Computed values

Task: estimate the LAK on r²SCAN geometries result for an O atom (neighbours Ga at 1.83 Å (which has 3 O), Ga at 1.87 Å (4 O), Zn at 1.94 Å (4 O); 2.93 Å from the defect) at an O vacancy (charge +1; the missing O was bonded to 2 In and 1 Ga; nearest metals Ga at 1.8 Å, In at 2.3 Å, In at 2.4 Å, Ga at 3.2 Å and In at 3.4 Å) in low-density a-InGaZnO<sub>4</sub> (ρ = 5.24 g/cm³) (remark: a learned potential made the glass; this form is never the stable one in HSE06).
Answer: net s spin on the atom (in its PAW sphere) 0.007 electrons and net p spin on the atom (in its PAW sphere) 0.068 electrons